Calculated properties

At the optPBE-vdW level, ReNbSTe3 (P3m1) shows a formation energy of -0.22 eV/atom.
According to PBEsol, Pd6MnHf (P4/mmm) has a cell parameter a of 3.909 Å, a lattice parameter c of 7.794 Å, a density of 12.16 g/cm^3 and a ⟨d_NN⟩ of 2.747 Å.
At the HSE06 level, InZnPS (R3m) shows a calculated band gap E_g of 1.70 eV.
At the r²SCAN level, Ga4Ca2Na (Immm) (biaxially strained by -0.75% in the (100) plane) shows a cell parameter a of 3.992 Å, a unit-cell edge length b of 4.352 Å, a lattice parameter c of 19.08 Å, a density of 3.827 g/cm^3, a ⟨d_NN⟩ of 2.779 Å and a shortest Ca–neighbor distance in the first coordination shell of 3.093 Å.
According to HSE06@PBE, AlGaN2 (Cm) (biaxially strained by +1.5% in the (100) plane) has a calculated band gap E_g of 3.99 eV.
At the PET-OMAD-S (machine-learned potential) level, Al2GeS (I-42d) (pressure: 4 GPa) shows a bulk modulus B of 81 GPa.
At the r2SCAN+D3(BJ) level, CsPbBr3 (P4/mbm) shows a calculated lowest direct band-gap energy E_dir of 2.213 eV.
According to r²SCAN, Al4NiPtAgRh (Pmmm) (remark: doubtful: it includes the strain energy of another functional's geometry) has a formation energy of -0.67 eV/atom.
At the r²SCAN level, Al5Cu2Ni2Co (P4mm) shows an average volume per atom of 12.1 Å3/atom.
According to PBEsol, CuSiP2 (Ima2) has an average volume per atom of 17.4 Å3/atom.
At the PET-OMAD-S (machine-learned potential) level, SiGe4 (R-3m) shows an average volume per atom of 22.2 Å3/atom.
According to MACE-MPA-0+D3(BJ) (machine-learned potential), GaIn3Se3S (Cm) (biaxially strained by -1% in the (100) plane) has an average volume per atom of 27.7 Å3/atom.